Computed values

At the LDA on r2SCAN+rVV10 geometries level, a shorted FeCAP made of (001)-oriented Pca21 Hf0.5Zr0.5O2 and Mo(110) electrodes (8 cation planes thick, ordered alloy, bcc Mo strained to fit the film, abrupt single-domain model, polarization counted from cubic fluorite, with 1/2 O removed for each outermost cation at its top interface) (remark: not checked against measurements) shows a difference between the polarities in the two interfaces' mean electron barrier (polarized up minus down) of -0.16 eV and an energy difference between the polarities (polarized up minus down) of 0.15 J/m². At the RPBE on r2SCAN+rVV10 geometries level, a short-circuited Pt(001)/PbTiO3(001)/Pt(001) capacitor with a tetragonal P4mm film (17 cation planes thick, ending in PbO, fcc Pt strained to fit the film, abrupt single-domain model, with Ca in place of all the outermost cations at its top interface) (remark: not checked against measurements; carriers spilled into the film in r2SCAN+rVV10, so barriers and fields reflect a pinned band edge, not the interface) shows a difference between the polarities in the two interfaces' mean electron barrier (polarized up minus down) of -0.81 eV.